DFT results

formula, space group, method, heat of formation [eV per atom]
HgK2Br3Cl, Cm, HSE, -1.39
MoV3Se2Te6, P3m1, r2SCAN+rVV10, -0.47